Computed values

the GeCl⁺ + O + 2e⁻ channel in electron ionization of gaseous GeOCl was studied in ωB97M-V//ωB97X-D3(BJ) (remark: not checked against measurements), where its thermochemical onset at 0 K equals 11.25 eV. Within r2SCAN+rVV10, a surface Si atom (bonded to H and 3 Si; 0.3 Å below the adsorbate-free surface's top heavy atom) beside reacted AsH3 (split into AsH2 (on Si) and H (on Si)) on bare Si(100) in the p(2×2) buckled-dimer reconstruction (at a coverage of 0.85/nm²) (remark: other products may be lower) is found to have a bonded Si–H distance of 1.49 Å, a smallest bonded Si–Si distance of 2.35 Å and a longest Si–Si bond length of 2.38 Å. Within r2SCAN+rVV10//rev-vdW-DF2, the reaction EtCpH* → (EtCp)* + H* on Al/Co-terminated CoAl(110) (EtCpH: 1-ethylcyclopentadiene) (remark: the same calculation in rev-vdW-DF2 missed its lab check; the slab's lower magnetic state isn't used) is found to have a transition-state energy relative to the adsorbed reactant of 0.73 eV and an ETS relative to the gas-phase reactant of -1.66 eV. Within r2SCAN+rVV10, a single S interstitial in the interior of a freestanding, 2% biaxially tensile-strained 2H-WS₂ monolayer (remark: the carrier is lower when delocalised; the same atoms are lower as another defect; one charge is never the lowest in HSE06 (negative U); such values missed their lab check) is found to have an E(0/-1) - E_VBM of 1.98 eV, an E_CBM - E(0/-1) of -0.51 eV and a vacuum-aligned ε(0/-1) of -3.83 eV. free-standing 2H-MoS₂ monolayer with Ni at the S site was studied in dielectric-dependent range-separated hybrid r2SCAN, where its favored charge state with the Fermi energy at the gap centre equals 0.00 e, its maximum stable charge state equals 1 e and its minimum stable defect charge q_min equals -1 e. monoclinic (P21/c) ZrO2 with Sc on 12.5% of the cation sites and Nb on 12.5% of the cation sites (stress-free, one quasi-random Zr24Sc4Nb4O64 cell) was studied in r2SCAN+rVV10, where its average effective coordination number of Sc equals 6.4, its average bond length lav of Sc equals 2.143 Å, its average effective coordination number of Zr equals 6.7, its average bond length lav of Zr equals 2.137 Å, its average effective coordination number of Nb equals 6.4 and its average bond length lav of Nb equals 2.040 Å. The Wᵢ defect in trigonal lithium metaniobate (chemical potentials referenced to the elemental phases) was studied in HSE (remark: a lower state may be missing; a hybrid suits this metal reservoir poorly; not checked against measurements), where its formation energy in the +4 charge state with the Fermi level at the valence band maximum equals -11.94 eV, its formation energy in the +1 charge state with the Fermi level at the valence band maximum equals -0.03 eV and its formation energy in the 0 charge state with the Fermi level at the valence band maximum equals 4.20 eV. The reaction Mo(CO)6 → Mo(CO)5* + CO at a full inhibitor layer of acetic acid (bound by AcOH + OH* → C2H3O2* + H2O; 5.4 per nm²) on amorphous Al2O3 with 7.2 OH per nm² (1.11 nm² cell) was studied in r2SCAN+rVV10 (remark: a surface atom is drawn up, over an unknown barrier; an unconfirmed saddle; one patch of a glass that a learned potential made; the reference layer relaxed to a lower form; the slab has a lower form), where its reacting Mo-O distance at the transition state equals 2.84 Å and its reacting Mo-C distance at the transition state equals 2.73 Å. Within a collision-limit estimate on ωB97M-V//PBE0-D3(BJ), the gas-phase reaction TaF5(OMe2) → TaF5 + Me2O (remark: not checked against measurements) is found to have a log10 of the upper-bound first-order rate constant (s⁻¹) in the high-pressure limit at 200 °C of 5.7, a log10 of the upper-bound first-order rate constant (s⁻¹) in the high-pressure limit at 300 °C of 7.8 and a log10 of the upper-bound first-order rate constant (s⁻¹) in the high-pressure limit at 400 °C of 9.2. A C atom (bonded to O and 2 C) of intact adsorbed hexafluoroacetylacetone (enol) on pristine (-111) facet of m-HfO₂ (at a coverage of 0.76/nm²) was studied in PBEsol ΔSCF on r2SCAN+rVV10 geometries (remark: not checked against measurements; at best metastable, as a reacted form is lower), where its C 1s core-level shift vs. gas-phase hexafluoroacetylacetone (reference C bonded to O and 2 C, 1.23, 1.43 and 1.54 Å from its non-H neighbours) equals -2.19 eV. Bis(dimethylamino)dimethylsilane adsorbed on amorphous WO3 with 4.1 OH per nm² (a model of tungsten's native oxide) (1.46 nm² cell, gas at 10 Pa) was studied in transition-state theory on r2SCAN+rVV10 (remark: not checked against measurements; one patch of a glass that a learned potential made), where its log10 of the equilibrium fractional coverage of the molecular (non-dissociated) precursor state at 250 °C, ignoring its reactions equals -6.3. O substituting for Si in an off-center position in titanium monosilicide in #62 was studied in RPBE (remark: not checked against measurements), where its relative formation energy of O (most stable site = 0) under extreme Ti-rich conditions, at which a native defect forms at no energy cost equals 0.00 eV, its relative formation energy of O (most stable site = 0) under extreme Si-rich conditions, at which a native defect forms at no energy cost equals 1.21 eV and its defect formation energy relative to the lowest-energy O site, with chemical potentials halfway between their extremes equals 0.00 eV.